{"compound": "hexagonal BaZnOSe", "space_group": "P6_3mc", "method": "DFT-PBEsol", "harmonic mean of the directional hole effective masses [m₀]": 0.399, "Voigt–Reuss–Hill shear modulus [GPa]": 25.00, "modulus of elasticity (Hill average) [GPa]": 65.30, "elastic stiffness constant C11 [GPa]": 96.19, "elastic stiffness constant C12 [GPa]": 50.22}
{"compound": "rhombohedral InBPSb", "space_group": "R3m", "system": "under uniaxial strain of -1% in the [0001] direction", "method": "DFT (r2SCAN)", "elastic strain energy [meV atom⁻¹]": 1.266, "longitudinal stress in uniaxial tension (+) or compression (−) [GPa]": -1.787}
{"compound": "rhombohedral ordered Mg0.4Zn0.6S0.4Se0.6", "space_group": "R3m", "method": "SOGGA", "atomic volume [Å^3/atom]": 22.3}
{"compound": "tetragonal W2Co", "space_group": "I4/mcm", "method": "hybrid DFT (HSE06)", "density of electronic states g(E) within roughly 0.2 eV on either side of the Fermi level [states/eV per atom]": 0.600}